Simulation summary

According to LAK on r2SCAN geometries, an O atom (bonded to 2 Ga and 1 Zn; 3.99 Å from the defect) at an O vacancy (charge +2; the missing O was bonded to 2 In and 1 Zn; nearest metals Zn at 2.4 Å, Zn at 2.8 Å, In at 2.9 Å, Ga at 3.9 Å and Zn at 4.0 Å) in a-InGaZnO₄ at a low density of 4.75 g/cm³ (remark: such values missed their lab check; a learned potential made the glass; includes a lasting rearrangement of the glass; the sign means little, as η is near 1) has an oxygen-17 quadrupolar coupling C_Q of 3.50 MHz.
According to HSE06 on r2SCAN geometries, an O atom (bonded to 1 Ga and 2 Zn; to 1 In, 1 Ga and 2 Zn without the defect; 2.81 Å from the defect) at interstitial H (charge -1; as a hydroxyl; nearest metals In at 2.4 Å, Zn at 2.5 Å, In at 2.6 Å, Zn at 2.6 Å and Ga at 3.5 Å) in amorphous In-Ga-Zn oxide (In:Ga:Zn = 1:1:4) (remark: such values missed their lab check; a learned potential made the glass; it may ionize in a larger cell; metals trap two of the electrons, and in HSE06 such forms are almost never as stable as charge +1) has an oxygen-17 quadrupolar coupling C_Q of 4.89 MHz.